Calculated properties

With GGA-PBEsol, we obtain for a Zr_Pb^{×} center in Hf2ZrMoPb2 (space group C2/m) (pure-element reservoirs, 36-atom supercell) a defect formation energy of 1.51 eV.
With r2SCAN meta-GGA, we obtain for a V_C^{×} center in Ge5C (space group P-1) (24-atom supercell, Ge-rich conditions) (remark: doubtful: it includes the strain energy of another functional's geometry) a defect formation energy of 1.66 eV.
With GGA-PBEsol, we obtain for a V_Al^{×} center (next to 6 Al, 3 Co and 3 Cu) in CoNiCu2Al6 (space group P3m1) (pure-element reservoirs, 30-atom supercell) a defect formation energy of 2.90 eV.
Calculations on a Lu_Ru^{×} center in LuRu2Si2 (space group I4/mmm) (pure-element reservoirs, 25-atom supercell) with r2SCAN meta-GGA (remark: doubtful: it includes the strain energy of another functional's geometry) yield a defect formation energy of 2.63 eV.
With GGA-PBE, we obtain for a V_Sc^{×} center (site 2 of 2) in YGaSc4N6 (space group P2/m) (pure-element reservoirs, 24-atom supercell) a defect formation energy of 9.41 eV.
Calculations on a V_Ti^{×} center in TiTaNbC3 (space group I4mm) (pure-element reservoirs, 30-atom supercell) with revTPSS (remark: doubtful: it includes the strain energy of another functional's geometry) yield a defect formation energy of 6.27 eV.
Calculations on a Ga_As^{×} center in CuPt-ordered GaP0.5As0.5 (pure-element reservoirs, 28-atom supercell) with PET-MAD-S 1.6 (machine-learned potential) yield a defect formation energy of 2.19 eV.
Calculations on an O_i^{×} center in rutile nickel difluoride (space group P4_2/mnm) (24-atom supercell, F-rich conditions) with vdW-DF-cx (remark: doubtful: it includes the strain energy of another functional's geometry) yield a defect formation energy of 2.32 eV.
With rev-vdW-DF2, we obtain for a Te_Se^{×} center (site 3 of 3) in TaMoSe3Te (space group P3m1) (pure-element reservoirs, 24-atom supercell) a defect formation energy of 0.51 eV.
Calculations on a V_I^{×} center in La2Al2I (space group P6_3/mmc) (pure-element reservoirs, 30-atom supercell) with GGA-PBEsol yield a defect formation energy of 4.00 eV.
Calculations on an O_i^{×} center in Zr3Cu2Zn (space group Fd-3m) (pure-element reservoirs, 24-atom supercell) with DFT-LDA (remark: doubtful: it includes the strain energy of another functional's geometry) yield a defect formation energy of -7.02 eV.
Calculations on a neutral H interstitial in Hf5CN4 (space group R-3m) (30-atom cell, from the pure elements) with PET-OMat-S (machine-learned potential) yield a defect formation energy of 1.33 eV.